First-principles data

Formula  System  Functional  Remark  Reaction energy of ligand uptake [eV]
HfF4(100)  reaction HfI3* + F* + HI(g) → HfI4* + HF(g) at a top Hf atom (originally bonded to 6 F), 1.52 nm² cell  r²SCAN+rVV10  not checked against measurements  1.26
F-terminated bixbyite In2O3(111) (3.4 F nm⁻²)  reaction InBr2* + F* + HBr(g) → InBr3* + HF(g) at a top In atom (originally bonded to 3 O and 3 F), 1.78 nm² surface cell  RPBE//r²SCAN+rVV10  not checked against measurements; a state may be metastable  -0.15
amorphous AlF3  reaction Al* + F* + SiCl4(g) → AlCl* + SiFCl3(g) at a top Al atom (originally bonded to 5 F), 1.39 nm² cell  r²SCAN+rVV10  not checked against measurements; one site of one small amorphous model  -0.22
clean bixbyite Y2O3(111)  reaction YCl3* + TMEDA(g) → YCl3(TMEDA)* (TMEDA = tetramethylethylenediamine) at a top Y atom (originally bonded to 5 O), 1.94 nm² surface cell  rev-vdW-DF2//r²SCAN+rVV10  not checked against measurements; a state may be metastable  0.18